Sb<sub>4</sub>Te<sub>2</sub>S in R-3m by r²SCAN => theoretical density 5.70 g/cc, E<sub>hull</sub> (compound itself excluded from the hull) 13 meV per atom, cohesive energy per atom 2.65 eV/atom, DOS(E<sub>F</sub>) 0.00 per eV per atom
MnIn<sub>8</sub>Ga<sub>7</sub>Al<sub>16</sub>O<sub>48</sub> in C2 by r²SCAN => theoretical density 4.78 g/cc, E<sub>hull</sub> (compound itself excluded from the hull) 113 meV per atom, cohesive energy per atom 5.48 eV/atom